Simulation summary

rhombohedral ordered In0.8Al0.2As (R3m) / PBE / E_form: -0.3 eV/atom
Mg2Sn3Ge3O8 (Pm) / SevenNet-l3i5 (machine-learned potential) / E_form: -1.5 eV/atom
trigonal Zr2HfN3 (P-3m1) / optB86b-vdW (remark: doubtful: it includes the strain energy of another functional's geometry) / E_form: -2.0 eV/atom
3R-GaSe / PBE+D3(BJ) / E_form: -0.6 eV/atom; vs measured: GaSe (phase not stated): formation enthalpy = -158.99 kJ/mol (298 K)
rhombohedral HgCaF2I2 (R-3m) / PET-MAD-S 1.6 (machine-learned potential) / E_form: -2.2 eV/atom
cubic AgYCs2F6 (Fm-3m) / rev-vdW-DF2 (remark: doubtful: it includes the strain energy of another functional's geometry) / E_form: -3.1 eV/atom
InGaPAs (P3m1) / PET-OMat-S (machine-learned potential) / E_form: -0.3 eV/atom
tetragonal SnCaO3 (I4/mcm) / PBE / E_form: -2.2 eV/atom
trigonal ordered Ge0.25Si0.75 (P3m1) / PBEsol / E_form: 0.0 eV/atom
triclinic SbI3Cl2F6 (P-1) / LDA (remark: doubtful: it includes the strain energy of another functional's geometry) / E_form: -1.5 eV/atom
CsGaSe3 (P21/c) / PBEsol / E_form: -0.8 eV/atom
hexagonal ordered AgAl0.25In0.75 (P-6m2) / PBE / E_form: 0.0 eV/atom